DFT results

LAK on r2SCAN geometries predicts that a Zn atom (with a share of the trapped electrons; neighbours O at 2.08, 2.09 and 2.12 Å; nearest metal Ga at 2.38 Å; 4.52 Å from the defect) at interstitial H (charge -1; as a hydroxyl; nearest metals Zn at 2.5 Å, Ga at 2.7 Å, Ga at 2.8 Å, Zn at 2.8 Å and In at 2.9 Å) in a-InGaZnO4 cooled at a rate of 3 × 10¹² K/s (remark: such values missed their lab check; a learned potential made the glass; metals trap two of the electrons, and in HSE06 such forms are almost never as stable as charge +1) has a C_Q(⁶⁷Zn) of -20.4 MHz and an EFG asymmetry parameter η of 0.80.
LAK on r2SCAN geometries gives a Zn atom (bonded to 4 O; to 5 O without the defect; 2.29 Å from the defect) at an O vacancy (charge +2; the missing O was bonded to 2 In and 2 Zn; nearest metals In at 2.2 Å, Zn at 2.3 Å, Zn at 2.4 Å, In at 2.5 Å and In at 3.4 Å) in amorphous In-Ga-Zn-O (In:Ga:Zn = 4:2:3) (remark: such values missed their lab check; a learned potential made the glass) a C_Q(⁶⁷Zn) of 28.4 MHz.
LAK on r2SCAN geometries predicts that a Zn atom (bonded to 4 O; to 5 O without the defect; 3.74 Å from the defect) at interstitial H (charge -1; as a hydroxyl; nearest metals Ga at 2.4 Å, Ga at 2.4 Å, Ga at 2.5 Å, In at 2.7 Å and In at 2.9 Å) in amorphous In-Ga-Zn oxide (In:Ga:Zn = 1:4:1) (remark: such values missed their lab check; a learned potential made the glass; metals trap two of the electrons, and in HSE06 such forms are almost never as stable as charge +1; includes a lasting rearrangement of the glass) has a C_Q(⁶⁷Zn) of 16.4 MHz.
LAK on r2SCAN geometries predicts that a Zn atom (bonded to 4 O; 3.87 Å from the defect) at interstitial H (charge -1; as a hydroxyl; nearest metals Zn at 2.6 Å, In at 2.7 Å, In at 2.8 Å, Zn at 2.9 Å and Zn at 2.9 Å) in amorphous InZnO_x (In/Zn = 1/3) (remark: such values missed their lab check; a learned potential made the glass; it may ionize in a larger cell; metals trap two of the electrons, and in HSE06 such forms are almost never as stable as charge +1) has a C_Q(⁶⁷Zn) of -25.7 MHz.